First-principles data

crystal  space group  case  functional  isomer shift against CaSnO3 or SnO2 (Sn) [mm/s]  quadrupole splitting (Sn) [mm/s]  field gradient Vzz (Sn) [×10²¹ V/m²]  field gradient's asymmetry (Sn)
Y5InSn2  I4/mcm, #140  119Sn Mössbauer resonance  DFT-r2SCAN  1.82  -0.84  9.43  0.69
NbRh6Sn  P4/mmm, #123  119Sn Mössbauer resonance  DFT-r2SCAN  1.49  -0.20  2.42  0.00